We ran r²SCAN+rVV10 on orthorhombic Ag₂SeO₄(001) with a TaN(101̄0) [P6̄2m] overlayer (remark: this method failed a lab check: work of separation) and found that its interfacial work of separation is 4.42 J/m2. We ran r²SCAN+rVV10 on orthorhombic GeSe(100) with a hexagonal BN(0001) overlayer and found that its interfacial work of separation is 0.340 J/m2, its d_min (film–substrate) is 3.44 angstrom and its interface dipole Δ is -0.272 eV. When orthorhombic P(010) with a cubic InSb(110) overlayer is calculated with r²SCAN+rVV10, the interfacial work of separation is 0.274 J/m2, the d_min (film–substrate) is 3.41 angstrom and the interface dipole Δ is -0.230 eV. We ran r²SCAN+rVV10 on tetragonal HgCdTe₂(100) [zincblende (110)] with an orthorhombic SnS(100) overlayer and found that its interfacial work of separation is 0.253 J/m2, its d_min (film–substrate) is 3.49 angstrom and its interface dipole Δ is -0.123 eV. We ran r²SCAN+rVV10 on Im-3m Na(110) on P-421c Pd4S(100) and found that its interfacial work of separation is 1.73 J/m2, its d_min (film–substrate) is 2.68 angstrom and its work function difference (Na minus Pd₄S) is -1.99 eV. When P42/mnm FeF2(110) on P21/c TaON(11-1) is calculated with r²SCAN+rVV10, the interfacial work of separation is 1.88 J/m2, the d_min (film–substrate) is 1.95 angstrom and the interface dipole Δ is 0.246 eV. When hexagonal ZnO(112̄0) with a cubic FeS₂(100) overlayer is calculated with r²SCAN+rVV10, the interfacial work of separation is 1.95 J/m2, the d_min (film–substrate) is 2.15 angstrom and the interface dipole Δ is 0.0890 eV. We ran r²SCAN+rVV10 on rhombohedral PdCoO₂(0001) with a cubic Ag(111) overlayer and found that its interfacial work of separation is 3.56 J/m2, its d_min (film–substrate) is 2.79 angstrom and its work function difference (Ag minus PdCoO₂) is 0.0697 eV. We ran r²SCAN+rVV10 on I-42d AgGaTe2(103) on Cmc21 K2S3(110) and found that its interfacial work of separation is 0.289 J/m2, its d_min (film–substrate) is 2.35 angstrom and its interface dipole Δ is 1.18 eV. We ran r²SCAN+rVV10 on P63/mmc Ta2GaC(0001) on Fm-3m ScSb(100) and found that its interfacial work of separation is 2.85 J/m2, its d_min (film–substrate) is 2.76 angstrom and its work function difference (Ta₂GaC minus ScSb) is 0.840 eV. We ran r²SCAN+rVV10 on orthorhombic CaTiO₃(001) with a cubic Al(111) overlayer, fit 4 (remark: this method failed a lab check: work of separation) and found that its interfacial work of separation is 1.18 J/m2. When orthorhombic SrZnO₂(100) with an orthorhombic TiSi(001) overlayer is calculated with r²SCAN+rVV10 (remark: this method failed a lab check: work of separation), the interfacial work of separation is 1.38 J/m2. When tetragonal TiAl₃(101) with a rhombohedral Mo₃Te₄(011̄2) overlayer, fit 3 is calculated with r²SCAN+rVV10, the interfacial work of separation is 1.71 J/m2, the d_min (film–substrate) is 2.58 angstrom and the work function difference (Mo₃Te₄ minus TiAl₃) is 0.785 eV. We ran r²SCAN+rVV10 on orthorhombic AgCuS(010) with a cubic Co₂FeAl(100) overlayer (remark: this method failed a lab check: work of separation) and found that its interfacial work of separation is 2.95 J/m2. We ran r²SCAN+rVV10 on I41md NbAs(101) on P63/mmc Ti2AlC(0001) and found that its interfacial work of separation is 4.11 J/m2, its d_min (film–substrate) is 2.31 angstrom and its work function difference (NbAs minus Ti₂AlC) is 0.541 eV. We ran r²SCAN+rVV10 on P41212 MgAs4(101) on Fd-3m Ge(100), fit 2 and found that its interfacial work of separation is 0.949 J/m2, its d_min (film–substrate) is 2.48 angstrom and its interface dipole Δ is -0.255 eV.